Calculated properties

O vacancy near the SiO₂/strained-Si₀.₇₅Ge₀.₂₅(001) interface, strain set by Si, site in the amorphous SiO₂ film, 4.5 Å off interface 2, CN = 2 (Si) by HSE06 (remark: one site in one model; one charge is only metastable; not converged with the cell's size; this method missed its lab check; includes rebonding) => mass-weighted distortion ΔQ (+2/+1) 9.1 amu^½ Å
gaseous toluene, C atom (bonded to H and 2 C; the 2nd highest in binding energy of 3 such), one molecule in free space by r²SCAN on r²SCAN+rVV10 geometries => net Bader charge of the carbon atom in the ground state -0.02 e, final-state Bader charge of C, including the core-hole charge -1.25 e
a 4-layer stack of WS2 in AbA BcB AbA BcB stacking, sites lettered from the bottom, anions in capitals by LDA (remark: not checked against measurements) => out-of-plane distance between the interfacial atomic planes of layers 1 and 2 from the bottom 2.936 angstrom, out-of-plane distance between the interfacial atomic planes of layers 2 and 3 from the bottom 2.941 angstrom, out-of-plane distance between the interfacial atomic planes of layers 3 and 4 from the bottom 2.938 angstrom
the gas-phase dissociation Ni(CO)3(SMe2) → Ni(CO)2(SMe2) + CO by B2GP-PLYP-D3(BJ)//ωB97X-D3(BJ) (remark: not checked against measurements) => BDE at 0 K 1.57 eV
RhH(PF3)2 adsorbed on Al/Rh-terminated RhAl(110) by rev-vdW-DF2 => shortest adsorbate-to-substrate Rh–Al bond distance 2.43 angstrom, shortest Rh-Rh bond length at the adsorbate/surface interface 2.90 angstrom, shortest adsorbate-to-substrate H–Rh bond distance 1.73 angstrom, maximum Rh–P bond distance in the adsorbate 2.22 angstrom, maximum F–P bond distance in the adsorbate 1.59 angstrom, Rh-H bond length of the adsorbed species 1.80 angstrom
amorphous Si₃N₄ film surface with NH₂ and NH site densities of 4.3 and 4.3 nm⁻², respectively, reaction PH3 → PH2* + H* (with the H going to the surface's N, opening one of the surface's Si-N bonds), 1.16 nm² of surface per supercell by rev-vdW-DF2//r²SCAN+rVV10 (remark: not checked against measurements; its edge-sharing tetrahedra may be unusually reactive; one patch of a glass that a learned potential made; the slab has a lower form) => ΔE, separated reactants → adsorbed products, annealed surface -0.01 eV
gas-phase dissociative ionization e⁻ + In(C5Me5)Me2 → InMe2 + C5Me5⁺ + 2 e⁻ by PBE0-D3(BJ)//ωB97X-D3(BJ) (remark: not checked against measurements) => reaction threshold energy from thermochemistry at 0 K 8.88 eV
amorphous Ga₂O₃ (a-Ga₂O₃), Ga atom (neighbours O at 1.89, 1.94, 1.99 and 2.04 Å; nearest metal Ga at 2.94 Å; 2.64 Å from the defect) with the most spin in its sphere at an O vacancy holding one H (charge 0; as H on metal; the missing O was bonded to 3 Ga; nearest metals Ga at 1.8 Å, Ga at 2.0 Å, Ga at 2.6 Å, Ga at 2.7 Å and Ga at 3.0 Å) by HSE06 on r²SCAN geometries (remark: a learned potential made the glass; it may ionize in a larger cell; this form is never the stable one in HSE06) => s-orbital spin population in the atom's PAW sphere 0.147 electrons, atomic p spin population (PAW sphere) 0.074 electrons, atomic d spin population ρd within the PAW radius 0.010 electrons
the reaction SiH3Cl* → SiH2Cl* + H* on Si-terminated C54-TiSi2(111) precovered with 10.3 Cl per nm², 1.36 nm² cell by rev-vdW-DF2 (remark: this method missed its lab check on clean surfaces' barriers; the surface itself rearranges; the layer rearranges into a lower form than its reference; the layer has a lower arrangement that the search missed; counts from the reactant's rearranged layer; the top may be too high, as its layer is in a higher form than the reactant's; may include a further rebuilding of the surface) => barrier height from the adsorbed reactant to the transition state 1.34 eV
wurtzite-type Zn₀.₆₇Mg₀.₃₃O containing Ga at 12.5% of cation sites and charge-balancing cation vacancies at 6.25% of cation sites, fully relaxed, one Zn₂₃Mg₁₆Ga₆O₄₈ SQS, lowest unconstrained polarization switching pathway found for 48 f.u. by r²SCAN+rVV10 => transition-state volume per cation 23.22 Å3, saddle-point c/a ratio 1.569, computed electronic band gap (at the transition state) 1.91 eV
reaction Si3H8* → SiH3SiHSiH3* + H* on Si-terminated CoSi2(111) precovered with 6.3 CH2CHCH2 per nm², slab area 1.12 × 10⁻¹⁴ cm² per cell by harmonic transition-state theory on rev-vdW-DF2 (remark: this method missed its lab check on clean surfaces' barriers; the surface itself rearranges; the search may have missed a lower arrangement of the layer; the barrier may be too low, as DFT didn't follow the whole path) => log10 of the forward rate constant in s⁻¹ at 200 °C -11.0, log10 of the forward rate constant in s⁻¹ at 300 °C -7.2, log10 of the forward rate constant in s⁻¹ at 400 °C -4.5, base-10 logarithm of the reaction probability per incident gas molecule at 300 °C, if not blocked by the layer -19.7
gaseous Fe(C4H6)(CO)2, name: (butadiene)dicarbonyliron by ωB97X-D3(BJ) (remark: a ground state's spin is unsure) => shortest centre–ligand Fe–C bond distance 1.836 angstrom, center-to-ligand d_max(Fe–C) 2.129 angstrom, θ_C-Fe-C 115 degrees, smallest C-Fe-C4H6 angle 114 degrees, largest C-Fe-C4H6 angle 131 degrees